First-principles data

hybrid DFT (HSE06) run on Ca3GeS (#221) finished: calculated band gap = 0.4 eV